Computed values

According to r2SCAN meta-GGA, ZnAlPS (R3m) has a lattice thermal conductivity in its best direction at 300 K by the Boltzmann equation in r2SCAN of 22.66 W/(m K) and a rise in the lattice thermal conductivity in r2SCAN at 300 K with one isotope of each element of 3.78 %. At the r2SCAN+rVV10 level, chalcopyrite CdGeAs₂ shows a lattice thermal conductivity in its best direction at 300 K by the Boltzmann equation in r2SCAN of 7.06 W/(m K). At the r2SCAN meta-GGA level, Cu2CdSnSeS3 (Cm) shows a lattice thermal conductivity in its best direction at 300 K by the Boltzmann equation in r2SCAN of 5.68 W/(m K). At the r2SCAN+rVV10 level, Zn2SiSe4 (I-4) (temperature: 300) shows a lattice thermal conductivity in its best direction at 300 K by the Boltzmann equation in r2SCAN of 7.95 W/(m K), a mean lattice thermal conductivity with one isotope of each element at 300 K by the Boltzmann equation in r2SCAN of 7.68 W/(m K), a share of the heat-carrying phonons' scattering that is by four-phonon collisions at 300 K by the Boltzmann equation in r2SCAN of 7.0 %, a free path beyond which half of the heat is carried at 300 K by the Boltzmann equation in r2SCAN of 95.4 nm, a lattice thermal conductivity along a at 300 K by the Boltzmann equation in r2SCAN of 7.95 W/(m K) and a lattice thermal conductivity along b at 300 K by the Boltzmann equation in r2SCAN of 7.95 W/(m K). At the r2SCAN meta-GGA level, lithium scandium sulfide (LiScS₂) (R3̄m, No. 166) shows a lattice thermal conductivity in its best direction at 300 K by the Boltzmann equation in r2SCAN of 6.82 W/(m K) and a rise in the lattice thermal conductivity in r2SCAN at 300 K with one isotope of each element of 0.48 %. At the r2SCAN meta-GGA level, MgHg2CdTe4 (I-42m) shows a lattice thermal conductivity in its best direction at 300 K by the Boltzmann equation in r2SCAN of 0.88 W/(m K). According to r2SCAN+rVV10, cadmium beryllium telluride (Cd₃BeTe₄) (P4̄3m, No. 215) has a lattice thermal conductivity in its best direction at 300 K by the Boltzmann equation in r2SCAN of 4.49 W/(m K). At the r2SCAN+rVV10 level, paraelectric Sn₂P₂S₆ shows a lattice thermal conductivity in its best direction at 300 K by the Boltzmann equation in r2SCAN of 0.60 W/(m K).